DFT-LDA run on Rb2NaTlI4 [P2/m] finished: formation energy per atom = -1.45 eV/atom
PET-MAD-S 1.6 (machine-learned potential) run on WVRu6 [P-6m2] finished: frequency of the lowest Γ-point optical mode (negative values denote imaginary frequencies) = 85.97 cm^-1
PET-OMAD-S (machine-learned potential) run on Pd4Zn2GaSn [P4/mmm] finished: bulk modulus K = 145 GPa
r2SCAN meta-GGA run on In4BNP4 [R3m], lattice parameters set to Ga4BNP4 values finished: frequency of the lowest Γ-point optical mode (negative values denote imaginary frequencies) = -54.64 cm^-1
WC run on BaYNO [P4/mmm] finished: formation energy per atom = -1.81 eV/atom
PET-MAD-S 1.6 (machine-learned potential) run on NbIrP [P-62m] finished: bulk modulus K = 246 GPa
MACE-MPA-0 (machine-learned potential) run on GaPbIO6 [P312], (0001) in-plane biaxial strain of +1% finished: elastic strain energy = 2.081 meV per atom, mean in-plane stress σ_∥ (positive = tensile) = 2.265 GPa
GGA-PBEsol run on MgYAgCu [F-43m] finished: density of states N(E) averaged over approximately E_F ± 0.2 eV = 0.778 states/eV per atom, Fermi velocity averaged over the Fermi surface = 4.808 10⁵ m/s, Voigt–Reuss–Hill shear modulus = 20.52 GPa, polycrystalline Young's modulus (Hill) = 56.47 GPa, single-crystal elastic constant C11 = 101.1 GPa, single-crystal elastic constant C12 = 63.31 GPa
r2SCAN meta-GGA run on NiAu [P4/nmm], pressure: 8 GPa (remark: without LO-TO splitting) finished: highest-frequency Γ mode without LO–TO splitting = 261 cm^-1
GGA-PBEsol run on CsPbO6I [P312], pressure: 10 GPa (remark: without LO-TO splitting) finished: highest-frequency Γ mode without LO–TO splitting = 694 cm^-1
r2SCAN meta-GGA run on ordered Zn0.5Cd0.5S0.5Se0.5 [Pmc21] finished: theoretical density = 5.006 g/cm³, average nearest-neighbor distance = 2.418 Å, unit-cell edge length a = 4.072 Å, cell parameter along the b axis = 7.093 Å, c-axis length = 6.634 Å, average distance between Zn and its 4 nearest neighbours = 2.403 Å
HSE03 run on Zr4GaSnC2 [P-6m2] (remark: without LO-TO splitting) finished: highest-frequency Γ mode without LO–TO splitting = 578 cm^-1